Computed values

compound, symmetry, theory, result
Al₁₀InZn, "C2/m, no. 12", r2SCAN meta-GGA, avg. distance from Zn to its 12 NNs 2.858 angstrom; avg. distance from In to its 12 NNs 2.911 angstrom
PtZn4Co4, Cm, DFT (PBEsol), avg. distance from Zn to its 12 NNs 2.584 angstrom; avg. distance from Co to its 12 NNs 2.566 angstrom
Zn₃Cu₂Au₄, "C2/m, no. 12", r2SCAN meta-GGA, avg. distance from Zn to its 12 NNs 2.770 angstrom